Simulation summary

| Formula | Symmetry | Method | Formation energy [eV/atom] |
|---|---|---|---|
| trigonal NbTaN2 | P31m | BEEF-vdW | -1.10 |